Computed values

With GGA-PBE, we obtain for ordered Ta2.5Nb0.5Sb in No. 115 a N(E) within ~0.2 eV of E_F of 0.380 states/eV per atom.
With optB86b-vdW, we obtain for CoNi2 in No. 225 (remark: doubtful: the average over energy may be far from the value at the Fermi level itself, and can even change the other way) a N(E) within ~0.2 eV of E_F of 1.835 states/eV per atom.
With GGA-PBEsol, we obtain for NiAs-type platinum monobismuthide a N(E) within ~0.2 eV of E_F of 0.456 states/eV per atom, a ⟨v_F⟩ of 9.014 10⁵ m/s and a temperature of fusion (T_fus) of 1068 K.
With r²SCAN, we obtain for ZrMoPCl in No. 25 a N(E) within ~0.2 eV of E_F of 0.420 states/eV per atom and a ⟨v_F⟩ of 2.873 10⁵ m/s.
Calculations on Pb2HfRuO6 in I4/m with GGA-PBE yield a N(E) within ~0.2 eV of E_F of 0.289 states/eV per atom, a spin polarisation in the vicinity of the Fermi level of -95.81 % and a maximum local spin moment of 1.044 μ_B.
With vdW-DF-C09, we obtain for ZrWN in No. 8 a N(E) within ~0.2 eV of E_F of 0.342 states/eV per atom.
Calculations on InGaPSb in No. 156 with PW91 yield a N(E) within ~0.2 eV of E_F of 0.158 states/eV per atom.
Calculations on NiTi3 in No. 166 with GGA-PBEsol yield a N(E) within ~0.2 eV of E_F of 1.302 states/eV per atom, a ⟨v_F⟩ of 2.335 10⁵ m/s, an isotropically averaged Drude plasma energy of 4.024 eV, an in-plane Drude plasma frequency of 4.525 eV, a Drude plasma frequency for light polarized along c of 2.760 eV and a ⟨ρλ⟩ (orientational average) of 8.345 10⁻¹⁶ Ω m².
With r²SCAN, we obtain for GdMn2AlAs in No. 107 a N(E) within ~0.2 eV of E_F of 0.632 states/eV per atom, a spin polarisation in the vicinity of the Fermi level of -29.35 % and a maximum local spin moment of 6.755 μ_B.
With WC, we obtain for collapsed tetragonal Ca122 (-2.4% biaxial strain in the (110) plane) a N(E) within ~0.2 eV of E_F of 0.488 states/eV per atom.
With r²SCAN, we obtain for CoCu2Sn in No. 187 (remark: not the ground state; doubtful: the run may have ended in a false, metastable or unconverged electronic or spin state) a N(E) within ~0.2 eV of E_F of 0.725 states/eV per atom, a ⟨v_F⟩ of 4.574 10⁵ m/s, a spin polarisation in the vicinity of the Fermi level of -43.59 % and a maximum local spin moment of 2.083 μ_B.
Calculations on PbCuOS in No. 47 with DFT-LDA yield a N(E) within ~0.2 eV of E_F of 0.383 states/eV per atom and a ⟨v_F⟩ of 4.878 10⁵ m/s.
Calculations on ordered Hf0.4Zr0.6N in No. 12 (+2.4% biaxial strain in the (010) plane) with GGA-PBEsol yield a N(E) within ~0.2 eV of E_F of 0.323 states/eV per atom, an elastic strain energy of 20.29 meV/atom and a mean in-plane stress (negative in compression) of 11.49 GPa.
Calculations on TiCu in Amm2 (-3% uniaxial strain along [100], other dimensions held) with GGA-PBE yield a N(E) within ~0.2 eV of E_F of 1.026 states/eV per atom, an elastic strain energy of 7.664 meV/atom and an applied uniaxial stress (σ > 0 for tension) of -5.505 GPa.
Calculations on Pd2Ge in P63/mmc (at 3 GPa) with r²SCAN yield a N(E) within ~0.2 eV of E_F of 0.482 states/eV per atom.
Calculations on Ti2FePt3 in No. 166 with GGA-PBEsol (remark: doubtful) yield a N(E) within ~0.2 eV of E_F of 1.056 states/eV per atom, a spin polarisation in the vicinity of the Fermi level of -41.11 % and a maximum local spin moment of 2.497 μ_B.